DFT results

According to PW91, Al4AsN3 (space group Pm-3m) (remark: doubtful: it includes the strain energy of another functional's geometry) has a ΔE_mix vs. Fm-3m AlN and Fm-3m AlAs of 728.1 meV atom⁻¹.